DFT results

Calculations on He_{i} migration in TiN (path: the lowest for long-range travel) with DFT (r2SCAN) (remark: not checked against measurements) yield a lowest principal component of the activation elastic dipole tensor, transition state minus the orientation average of the ground state (positive if the crystal expands) of -8.3 eV, a middle principal value of the elastic dipole difference between the transition state and the orientational average of the ground state, positive for expansion of 6.1 eV and a ΔP_max, largest principal elastic dipole of the transition state after subtracting the orientation-averaged ground-state dipole (positive for dilatation of the crystal) of 14.3 eV. With ωB97M-V//r²SCAN+rVV10, we obtain for the reaction Hf(NMe2)2* + 2 Cl* → Hf vacancy + HfCl2(NMe2)2(g) at a top Hf atom (originally bonded to 4 O and 3 Cl) on m-HfO2(-111) chlorinated to 9.2 Cl per nm² (surface area of 1.31 nm² per cell) (remark: not checked against measurements; includes the strain of a crowded layer; may include a rearrangement of the surface) an etch product desorption energy of 2.01 eV. With r²SCAN+rVV10, we obtain for the SO2 adsorption complex on clean Mo(110) (adsorbed as the whole molecule, 0.89 per square nanometre) (remark: at best metastable, as a reacted form is lower in r2SCAN+rVV10) a shortest bond length between an S atom of the adsorbate and an Mo atom of the surface of 2.41 Å, a shortest bond length between an O atom of the adsorbate and an Mo atom of the surface of 2.11 Å and a largest S-O bond length change upon adsorption of 0.222 Å. Calculations on V_O in TiN(001)/a-SiO2/TiN(001) with 1.7×10¹⁴ cm⁻² extra O (at interface 1, 2.0 Å away from the last atomic plane of the electrode, bonded to 2×Si and 1×Ti, 8.6×10¹³ cm⁻²) with LAK (remark: one site in one model; only its sign was checked against measurements) yield an electron injection barrier shift (positive = EWF increase) of 0.03 eV.